{"formula": "Te6V2Zr", "case": "P on the Te site (P(Te)) (next to 2 V and 1 Zr) in a sheet, 1 in 18", "xc": "r²SCAN", "density of states N(E) averaged over approximately EF ± 0.4 eV [states/eV per atom]": 0.479, "maximum site-projected spin moment [μ_B]": 1.724}
{"formula": "cubic Tl3U", "sg": "Pm-3m, cubic", "case": "Hf on the U site (Hf(U)), 1 in 8", "xc": "PBEsol", "density of states N(E) averaged over approximately EF ± 0.4 eV [states/eV per atom]": 1.563, "spin polarization near the Fermi level [%]": 6.15, "total spin magnetic moment of the cell [μ_B]": 3.458, "maximum site-projected spin moment [μ_B]": 2.574}
{"formula": "tetragonal AgCaSr", "sg": "I4mm, tetragonal", "xc": "PBEsol", "density of states N(E) averaged over approximately EF ± 0.4 eV [states/eV per atom]": 0.857}
{"formula": "AgNiTe2", "sg": "R-3m", "xc": "OFR2", "density of states N(E) averaged over approximately EF ± 0.4 eV [states/eV per atom]": 0.561}
{"formula": "tetragonal Pt3RhSi4Zr2", "sg": "P-4m2, tetragonal", "case": "neutral Si vacancy (V(Si)) (site 1 of 3), 40-atom cell", "xc": "r²SCAN+SOC", "density of states N(E) averaged over approximately EF ± 0.4 eV [states/eV per atom]": 0.326}
{"formula": "TaPd9Sb2", "sg": "P4/mmm", "case": "neutral Ta-on-Pd antisite (site 4 of 4), 24-atom cell", "xc": "r²SCAN+SOC", "density of states N(E) averaged over approximately EF ± 0.4 eV [states/eV per atom]": 0.504}
{"formula": "hexagonal Ga2LaNi4Zr", "sg": "P-6m2, hexagonal", "xc": "HSE06", "density of states N(E) averaged over approximately EF ± 0.4 eV [states/eV per atom]": 0.514}
{"formula": "cubic Ni3Se4V", "sg": "P-43m, cubic", "case": "Cr on the vanadium site (Cr(V)), 1 in 4", "xc": "PBEsol", "density of states N(E) averaged over approximately EF ± 0.4 eV [states/eV per atom]": 0.837, "spin polarization near the Fermi level [%]": -4.04, "total spin magnetic moment of the cell [μ_B]": 3.357, "maximum site-projected spin moment [μ_B]": 0.326}
{"formula": "triclinic MoN3W2", "sg": "P1, triclinic", "case": "neutral Mo vacancy (V(Mo)), 36-atom cell", "xc": "LDA", "density of states N(E) averaged over approximately EF ± 0.4 eV [states/eV per atom]": 0.449}
{"formula": "monoclinic Al3CuHf2NiPdZr", "sg": "Pm, monoclinic", "xc": "HSE06", "density of states N(E) averaged over approximately EF ± 0.4 eV [states/eV per atom]": 0.436, "Zr3PdNiCuAl3–Hf3PdNiCuAl3 mixing energy (P-6 endmembers as reference) [meV atom⁻¹]": -0.934}
{"formula": "tetragonal C2Ge3", "sg": "I-4m2, tetragonal", "xc": "LDA", "density of states N(E) averaged over approximately EF ± 0.4 eV [states/eV per atom]": 0.097}
{"formula": "hexagonal AlCu3", "sg": "P63/mmc, hexagonal", "case": "neutral interstitial H atom (H(i)), 24-atom cell", "xc": "TPSS", "density of states N(E) averaged over approximately EF ± 0.4 eV [states/eV per atom]": 0.286}
{"formula": "cubic AgAl6Cu", "sg": "Fm-3m, cubic", "xc": "N12", "remark": "doubtful", "density of states N(E) averaged over approximately EF ± 0.4 eV [states/eV per atom]": 0.389}
{"formula": "orthorhombic InNi2Sn", "sg": "Pmm2, orthorhombic", "case": "neutral Sn vacancy (V(Sn)) (site 3 of 3), 24-atom cell", "xc": "HSE06", "density of states N(E) averaged over approximately EF ± 0.4 eV [states/eV per atom]": 0.410}
{"formula": "cubic Cu2OTi3", "sg": "P4132, cubic", "xc": "PBEsol", "density of states N(E) averaged over approximately EF ± 0.4 eV [states/eV per atom]": 0.921}
{"formula": "rhombohedral Pd2Te3", "sg": "R-3m, rhombohedral", "case": "neutral Pd self-interstitial (Pd(i)), 35-atom cell", "xc": "r²SCAN", "density of states N(E) averaged over approximately EF ± 0.4 eV [states/eV per atom]": 0.516}
{"formula": "tetragonal InIrRhZr", "sg": "I-4m2, tetragonal", "xc": "HSE06", "density of states N(E) averaged over approximately EF ± 0.4 eV [states/eV per atom]": 0.205}
{"formula": "trigonal Au2Ca2PSb", "sg": "P3m1, trigonal", "case": "neutral Ca vacancy (V(Ca)) (site 2 of 2), 24-atom cell", "xc": "PBEsol", "remark": "doubtful", "density of states N(E) averaged over approximately EF ± 0.4 eV [states/eV per atom]": 0.338}
{"formula": "hexagonal CoRu3", "sg": "P-6m2, hexagonal", "case": "neutral Ru vacancy (V(Ru)) (next to 12 Ru), 36-atom cell", "xc": "HSE06", "remark": "doubtful: the cells may be in different spin or electronic states, so their differences needn't come from the stated change", "density of states N(E) averaged over approximately EF ± 0.4 eV [states/eV per atom]": 0.596, "spin polarization near the Fermi level [%]": -5.83, "total spin magnetic moment of the cell [μ_B]": 20.4, "maximum site-projected spin moment [μ_B]": 2.416}
{"formula": "hexagonal Ni5Si", "sg": "P-62m, hexagonal", "xc": "PBEsol", "density of states N(E) averaged over approximately EF ± 0.4 eV [states/eV per atom]": 1.325}
{"formula": "trigonal PdScY", "sg": "P31m, trigonal", "case": "neutral Sc-on-Y antisite (Sc(Y)), 27-atom cell", "xc": "OFR2", "density of states N(E) averaged over approximately EF ± 0.4 eV [states/eV per atom]": 1.057}
{"formula": "orthorhombic CuPt2W", "sg": "Cmmm, orthorhombic", "xc": "r²SCAN+SOC", "density of states N(E) averaged over approximately EF ± 0.4 eV [states/eV per atom]": 0.468}
{"formula": "monoclinic molybdenum monoboride", "sg": "C2/c, monoclinic", "case": "Au on the Mo site (Au(Mo)), 1 in 14", "xc": "LDA (VWN)", "density of states N(E) averaged over approximately EF ± 0.4 eV [states/eV per atom]": 0.440}
{"formula": "Zr3O", "sg": "P6322", "case": "Pd substituting for Zr, 1 in 18", "xc": "PBEsol", "density of states N(E) averaged over approximately EF ± 0.4 eV [states/eV per atom]": 0.704}